Computed values

When neutral Ga_i in GaMnTiC in P63mc (32-atom simulation cell) is calculated with DFT (LDA), the density of states within about 0.4 eV of the Fermi level is 0.603 states/eV per atom, the spin polarisation near the Fermi level is 0.08 % and the largest spin moment on one atom is 1.467 μB.

When Hg_Ga in Ga2Rh3La in P6/mmm (5.56% Hg-doped) is calculated with DFT-PBEsol (remark: doubtful), the density of states within about 0.4 eV of the Fermi level is 0.491 states/eV per atom.

We ran HSEsol on Mn2Fe4GeGa in Amm2 and found that its density of states within about 0.4 eV of the Fermi level is 0.471 states/eV per atom, its spin polarisation near the Fermi level is -43.32 % and its largest spin moment on one atom is 3.402 μB.

We ran DFT-r2SCAN on Mo_Ta in NbTaSi in Fmmm (substituted fraction x = 1/12) and found that its density of states within about 0.4 eV of the Fermi level is 0.618 states/eV per atom.

We ran DFT-r2SCAN on Cl substituting for S (3-fold site) in V3Ag2SbS6 in P31m (1 in 18) and found that its density of states within about 0.4 eV of the Fermi level is 0.520 states/eV per atom.

We ran r2SCAN+SOC on Ge_Au in L10 CuAu (25% Ge-doped) and found that its density of states within about 0.4 eV of the Fermi level is 0.301 states/eV per atom.

We ran HSEsol on neutral In_Sb (4-fold site) in InPd4Ca2Sb3 in P-4m2 (30-atom simulation cell) and found that its density of states within about 0.4 eV of the Fermi level is 0.400 states/eV per atom.

We ran optB88-vdW on Sb_Se (site 2 of 3) in W3TaS2Se6 in P-6m2 (16.7% Sb-doped) and found that its density of states within about 0.4 eV of the Fermi level is 0.378 states/eV per atom.